First-principles data

According to detailed balance with unit sticking on rev-vdW-DF2, HF adsorbed on Mo(321) (remark: this method missed its lab check on binding energies) has a log10(k_des/s⁻¹) at 200 °C of 8.8, a log10(k_des/s⁻¹) at 300 °C of 9.8 and a log10(k_des/s⁻¹) at 400 °C of 10.5. According to detailed balance with unit sticking on RPBE//rev-vdW-DF2, MoO2 adsorbed on tetragonal MoSi2(110) with mixed Mo/Si termination (remark: the same calculation in rev-vdW-DF2 missed its lab check on binding energies) has a log10(k_des/s⁻¹) at 200 °C of -26.0, a log10(k_des/s⁻¹) at 300 °C of -18.4 and a log10(k_des/s⁻¹) at 400 °C of -13.0.